DFT results

F interstitial in amorphous In-Ga-Zn-O (In:Ga:Zn = 3:1:2), electron chemical potential at the CBM, ½F2 as the reservoir; DD-PBE0 (remark: a learned potential made the glass; not checked against measurements); standard deviation of the defect formation energy across sites (q = -1) 0.29 eV
gas-phase dissociation SiEt3⁺ → SiEt2⁺ + C2H5; ωB97M-V//ωB97X-D3(BJ) (remark: not checked against measurements); ΔE_diss(0 K) 4.09 eV
O-deficient Si-doped monoclinic HfO2 (P21/c), 3.12% of cations replaced by Si and 3.12% of O sites vacant without charge compensation, stress-free, Hf31SiO62 SQS supercell, one configuration; r2SCAN+rVV10; effective coordination of Si atoms 2.0; average bond distance of Si to its bonded neighbors 1.749 angstrom; effective coordination of Hf atoms 6.6; average bond distance of Hf to its bonded neighbors 2.120 angstrom; effective coordination of O atoms 3.4; average bond distance of O to its bonded neighbors 2.113 angstrom
Mg-Zr co-doped wurtzite GaN with 8.33% Mg and 8.33% Zr on the cation sites, (0001) layer biaxially strained by 0%, one Ga40Mg4Zr4N48 quasirandom cell, no configurational averaging; r2SCAN meta-GGA (remark: not checked against measurements); k_t² 3.8 %